Computed values

Al5Ge (space group #65) / OFR2 / DOS near EF (about ±0.4 eV) 0.404 states/eV per atom
Cr4V3 (space group #148), substitutional Mn impurity at the Cr site (next to 8 Cr), sublattice concentration 1/16 / r²SCAN+rVV10 / energy of substitution -0.2 eV
Sc3Bi2Se (space group C2/m), Mo substituting for Bi (site 2 of 3), 1 in 12 / MACE-MPA-0 (machine-learned potential) / energy of substitution 2.6 eV
MoNb (0 0 1) surface (space group #227), t_film = 12.8 Å / HISS (remark: doubtful: it includes the strain energy of another functional's geometry) / E_surf 3.5 J m-2
Al3ZnSc2 (space group #194), substitutional Sn impurity at the Zn site, sublattice concentration 1/6 / SG4 (remark: doubtful: it includes the strain energy of another functional's geometry) / energy of substitution 0.1 eV
LaMg2As2, film, in (10-11) orientation,, ~10 Å thick, indexed on the ordered crystal's axes, outermost As replaced by Bi / hybrid DFT (HSE06) / work function Φ 4.5 eV
CuPtRhNb (1 0 0) surface (space group #119), t_film = 3.9 Å / r²SCAN+D3(BJ)+SOC / DOS near EF (about ±0.2 eV) 0.477 states/eV per atom
MoHfGe (space group #62) / optB86b-vdW (remark: doubtful: it includes the strain energy of another functional's geometry) / ΔEf -0.5 eV per atom
MoNbV2Te8 (space group #25), neutral vanadium self-interstitial, supercell of 24 atoms / DFT (r2SCAN) (remark: doubtful) / DOS near EF (about ±0.4 eV) 0.435 states/eV per atom / spin polarization near the Fermi level -32.32 % / net spin magnetic moment per cell 4.21 μB / largest single-site spin moment (m_max) 1.692 μB
Al2AgLiS4 (space group #82) / DFT-PBEsol / calculated largest gap near EF 2.676 eV / calculated HOMO-LUMO gap 2.676 eV
Fe2SrO6 (space group #162) / PBEsol+U / total magnetic moment per atom 0.7 μB/atom
Bi7In8P (space group #44) / DFT (r2SCAN) / mass density 6.449 g cm⁻³ / mean nearest-neighbour distance 2.810 Å / unit cell dimension a 9.421 Å / unit cell dimension b 11.58 Å / unit-cell parameter c 11.39 Å / mean bond length at the Bi site for 4-fold coordination 2.921 Å
NbTaC2 (space group #157), neutral Nb antisite on the Ta site (3-fold site), supercell of 36 atoms / DFT (r2SCAN) / average nearest-neighbor outward relaxation at the defect site 0.018 Å / maximum change in position of a host atom 0.019 Å
Al2Ga4Ca3 (space group #12), neutral Al antisite on the Ca site (12-fold site), relative to the pure elements, supercell of 27 atoms / DFT (r2SCAN) / formation enthalpy 2.7 eV
Cu3Au5 (space group #123), substitutional Ag impurity at the Cu site (site 1 of 2), dopant: Ag, 16.7% / rev-vdW-DF2 / DOS near EF (about ±0.4 eV) 0.296 states/eV per atom
Co5Pd2Ni (space group R3m), Al substituting for Co (site 2 of 5), 5% Al / DFT (r2SCAN) (remark: doubtful: differences from other cells or methods may come from unequal k-meshes, smearings or other settings) / net spin magnetic moment per cell 38.55 μB
FeYB (1 0 0) surface (space group #129), t_film = 5.3 Å / DFT-PBEsol / DOS near EF (about ±0.2 eV) 0.702 states/eV per atom / largest single-site spin moment (m_max) 0.009 μB / spin polarization near the Fermi level 0.04 %
Pd2TiZr, film, in (110) orientation,, ~13 Å thick, indexed on the ordered crystal's axes, outermost Pd replaced by Ni / vdW-DF-cx / work function Φ 3.1 eV
Ga2MgTe4 (space group #166), two-dimensional structure, layer count 1 / r²SCAN+D3(BJ) / calculated E_gap 0.5 eV
Al3Ga2In2As7 (space group #8), substitutional Cd impurity at the Al site (site 3 of 3), sublattice concentration 1/9 / DFT-PBEsol / energy of substitution 1.2 eV
Cu3Al5Pt4Ta2Ti2 (space group #42) / EAM (force field) (remark: doubtful: it relaxed to a cell whose proportions differ from the given one's by over 8%) / volume per atom 15 Å3/atom
Mg2STe (space group #122) / BLYP / ΔEf -1.3 eV per atom
ZrS (space group P4/nmm), Au substituting for Zr, 1 in 16 / hybrid DFT (HSE06) (remark: doubtful: the cell isn't fully relaxed) / DOS near EF (about ±0.4 eV) 0.438 states/eV per atom
Zr5YN6 (space group #12), neutral Zr monovacancy (site 2 of 3), relative to the pure elements, supercell of 36 atoms / WC (remark: doubtful: it includes the strain energy of another functional's geometry) / formation enthalpy 3.7 eV
BaAgAlH6 (space group F-43m), neutral Ag vacancy, 36-atom cell, from the pure elements / DFT (r2SCAN) (remark: doubtful: it includes the strain energy of another functional's geometry) / formation enthalpy -0.1 eV
TiAu2Zn2 (space group Cmcm), (010) surface, 8.6 Å film / DFT (r2SCAN) / DOS near EF (about ±0.2 eV) 0.641 states/eV per atom
pyrite-type SnO2 (space group #205), substitutional W impurity at the Sn site, sublattice concentration 1/8 / optB88-vdW (remark: doubtful: the moment doesn't fit the electron count, so bands are partly filled on this k-mesh) / net spin magnetic moment per cell 0.938 μB / largest single-site spin moment (m_max) 0.562 μB
FeNb3 (space group #123) / OFR2 (remark: doubtful) / largest single-site spin moment (m_max) 1.001 μB
Cu6Sr2As5 (space group #139) / DFT-PBEsol / volume per atom 17 Å3/atom
Ni3NbCa2As4 (space group #21) / HSEsol / DOS near EF (about ±0.4 eV) 0.343 states/eV per atom
H3CdSI3 (space group #1) / r²SCAN+D3(BJ) (remark: doubtful) / hole conductivity effective mass (directional harmonic mean) 0.942 m0
TaTe2 (space group #187), two-dimensional structure, 2-layer slab / rVV10 / energy of cleavage 0.5 J m-2